First-principles data

With HSE06, we obtain for Zr4Ta2SiC4 (space group C2/m) (pressurized to 2 GPa) a calculated band gap of 0.00 eV.

Calculations on potassium oxopentachloromolybdate(V) (space group I4mm) (-2% [100] uniaxial strain) with r²SCAN (remark: doubtful) yield an electron effective mass of 1.86 electron masses.

Calculations on ordered In0.5Al0.5Sb (space group P-4m2) (pressurized to 2 GPa) with PBEsol (remark: doubtful) yield an electron effective mass of 0.13 electron masses.

With PBEsol, we obtain for Cr3Al2B2 (space group Cmmm) (remark: not the ground state) a lattice constant a of 2.909 Å, a lattice constant b of 17.21 Å, a lattice constant c of 2.912 Å, a density of 5.277 g/cm³ and a mean distance to the nearest neighbour of 2.132 Å.

Calculations on RuMnIr6 (space group P4/mmm) with PBEsol yield a volume of 13.7 Å³ per atom.

With r²SCAN, we obtain for MgMoN2 (space group P6_3/mmc) an electron effective mass of 0.61 electron masses.

With vdW-DF-C09, we obtain for arsenic monoselenide (space group F-43m) (pressurized to 4.5 GPa) a density of states within about 0.2 eV of the Fermi level of 0.629 states/eV per atom, a mean Fermi velocity of 7.245 10⁵ m/s and an enthalpy relative to the Cmc21 structure of 550.2 meV/atom.

With TASK, we obtain for Y8Pd (space group P-62m) (ε_biax = -2.4% in the (0001) plane, all other strains zero) a density of states within about 0.2 eV of the Fermi level of 1.030 states/eV per atom.

With rVV10, we obtain for iron(III) bromide (space group R-3) (pressurized to 0.5 GPa) a magnetic moment of 0.00 μB per atom.

Calculations on Na2UO4 (space group Pbam) (+4.5% shear strain between [010] and [100]) with PBEsol (remark: without LO-TO splitting) yield a highest zone-center phonon of 749 cm⁻¹.

Calculations on lead sulfide (space group Amm2) (ε_biax = +1.5% in the (001) plane, all other strains zero) with HSE06 yield a calculated band gap of 0.88 eV. Experiment gives unstrained PbS (Fm-3m) a band gap of 0.41 eV (bulk).

With LAK, we obtain for cubic SrNbO3 (-0.8% (111) biaxial strain) a density of states within about 0.2 eV of the Fermi level of 0.243 states/eV per atom.

With r²SCAN, we obtain for Hf6PtSn (space group P-3) a density of states within about 0.4 eV of the Fermi level of 0.782 states/eV per atom and an energy relative to the Pm-3 order of -32.37 meV/atom.

With optPBE-vdW, we obtain for MnNi7 (space group Cmmm) a density of states within about 0.2 eV of the Fermi level of 1.367 states/eV per atom, a spin polarisation near the Fermi level of -43.13 % and a largest spin moment on one atom of 3.095 μB.

With PET-OMAD-S (machine-learned potential), we obtain for Pb2Si6C7Ge (space group R3m) a formation energy of 0.48 eV per atom.

Calculations on RhNiCu3Al5 (space group P4mm) (ε_biax = +2% in the (100) plane, all other strains zero) with WC yield a density of states within about 0.2 eV of the Fermi level of 0.321 states/eV per atom.

Calculations on Cu2Sn3Pb (space group Pn-3m) with PET-OMat-S (machine-learned potential) yield a bulk modulus of 59 GPa.

Calculations on HfTa2AlC4 (space group P-1) with optB88-vdW yield a density of states within about 0.4 eV of the Fermi level of 0.194 states/eV per atom.

Calculations on CaAuP (space group I-4m2) with PET-OMat-S (machine-learned potential) yield a bulk modulus of 67 GPa.

Calculations on Zr2CoPtSi2 (space group C2/m) with r²SCAN yield an elastic Debye temperature of 477.3 K.

With TASK, we obtain for Cd3MnS3Se (space group Amm2) (+1% biaxial strain in the (001) plane) a largest spin moment on one atom of 4.447 μB.

Calculations on Rb2GeBr2I2 (space group I4/mmm) (+1% (001) biaxial strain) with PET-OMat-S (machine-learned potential) yield an energy relative to the unstrained cell of 0.916 meV/atom and a mean in-plane stress, positive in tension of 0.344 GPa.

Calculations on Ru2NiAl4 (space group R-3m) with MACE-MPA-0 (machine-learned potential) yield an elastic constant C44 of 65.74 GPa, a Poisson's ratio (Hill average) of 0.307, a longitudinal speed of sound in a polycrystal of 6.525 km/s, a transverse speed of sound in a polycrystal of 3.446 km/s and an elastic Debye temperature of 471.6 K.

Calculations on MoS2 (space group P63mc) (on the lattice of VS2) with LDA yield a density of states within about 0.2 eV of the Fermi level of 0.385 states/eV per atom.